1. LaRhGa [P4/nmm, No. 129], lead substitutional on gallium (Pb_Ga), 1/8 substitution: GGA-PBEsol density of states within about 0.4 eV of the Fermi level 0.708 states/eV per atom
2. Mn3FeBC3 [Pm, No. 6]: DFT-LDA density of states within about 0.4 eV of the Fermi level 0.707 states/eV per atom, spin polarisation near the Fermi level -0.03 %, largest spin moment on one atom 2.058 μB
3. Ru4Zn2GaGe [P4/mmm, No. 123], neutral antisite ruthenium on the germanium sublattice (Ru_Ge), 32-atom supercell: vdW-DF-C09 density of states within about 0.4 eV of the Fermi level 1.074 states/eV per atom
4. Ge3Si6C [Imm2], neutral Ge vacancy (site 3 of 3), 50-atom cell: r2SCAN+SOC (remark: doubtful: the average over energy may be far from the value at the Fermi level itself, and can even change the other way) density of states within about 0.4 eV of the Fermi level 0.049 states/eV per atom
5. Hf4GePN2 [P-6m2, No. 187], neutral interstitial oxygen atom (O_i), 32-atom supercell: DFT-LDA density of states within about 0.4 eV of the Fermi level 0.316 states/eV per atom
6. Rh2CuSi [Fm-3m, No. 225], manganese substitutional on copper (Mn_Cu), 1/8 substitution: HSE12s density of states within about 0.4 eV of the Fermi level 0.221 states/eV per atom, spin polarisation near the Fermi level -9.27 %, net spin moment of the cell 5.724 μB, largest spin moment on one atom 4.312 μB
7. PdIn [Pm-3m, No. 221]: r²SCAN density of states within about 0.4 eV of the Fermi level 0.319 states/eV per atom
8. C15 LaAl2: r²SCAN density of states within about 0.4 eV of the Fermi level 0.556 states/eV per atom